First-principles data

| Crystal | Symmetry | Case | Method | Remark | net spin magnetization integrated over the cell [Bohr magnetons] | Maximum site-projected spin moment [Bohr magnetons] |
|---|---|---|---|---|---|---|
| InSc₂YN₄ | C2/m | neutral vacancy on the indium sublattice (V_In), 32-atom cell | DFT-PBE | - | 0.901 | 0.130 |
| In₄TeSeS₂ | P3m1 | neutral indium on the selenium site (In_Se), 32-atom cell | vdW-DF-C09 | doubtful | 0.333 | 0.071 |